DFT results

one-shot HSE06 on r2SCAN+rVV10 orbitals and geometries gives a free-standing (001) film of 6 cation layers cut from monoclinic (P21/c) ZrO2 (2×1 cell, bare, doped with 1 Ce for Zr per 54 Å² cell, dopants in the outermost cation layer) (remark: not checked against measurements) a solution energy (taking up fluorite CeO2 and giving off monoclinic ZrO2) of -0.366 eV per Ce.

r2SCAN+rVV10 gives a free-standing (110) film of 6 cation layers cut from rutile (P42/mnm) TiO2 (2×1 cell, bare, doped with 1 Ce for Ti per 38 Å² cell, dopants in the middle layers) (remark: not checked against measurements) a solution energy (taking up fluorite CeO2 and giving off rutile TiO2) of 2.202 eV per Ce and a magnitude of the change on doping in the vacuum-level step of 0.43 eV.

r2SCAN on r2SCAN+rVV10 geometries predicts that an isolated slab with 6 metal-atom layers built from bulk P21/c Hf0.5Zr0.5O2 in the (-111) orientation (Hf and Zr in alternate planes, bare, doped with 1 Ce for Hf per 44 Å² cell, dopants in the outermost cation layer) (remark: not checked against measurements) has a solution energy (taking up fluorite CeO2 and giving off monoclinic HfO2) of -0.176 eV per Ce and a change on doping in the vacuum-level step (face near the dopants minus far face) of -0.43 eV.